First-principles data

the aqueous cleavage of the In-O bond of [In(OH)3-OSi(OH)3]⁻ (a cluster model of a silicate of In) by OH⁻ (3 further explicit waters, etchant at 1 mol/L, hydrolysis) was studied in ωB97M-V/SMD//B3LYP-D4 (remark: this method missed its lab check; continuum solvation is poor at so high a charge; includes the metal's uptake of water; the metal may hold too few waters; forms with a further bridge, which can be much lower, were left out), where its electronic energy of the reactant complex relative to the separated reactants equals -101.0 kJ/mol, its electronic energy of the transition state relative to the separated reactants (In-O breaks) equals -70.2 kJ/mol and its electronic energy of the product complex relative to the separated reactants equals -81.4 kJ/mol.
Within LDA, anatase TiO2 with 1 La for Ti and 1 Ta for Ti in 16 formula units (lowest arrangement found, stress-free, space group C2, the ideal anatase cell's axes a ≤ b) (remark: not checked against measurements; includes local shifts around the defects) is found to have a mean polar displacement of Ti along a of 0.012 Å, a mean polar displacement of Ti along b of 0.012 Å and a mean polar displacement of Ti along c of 0.000 Å.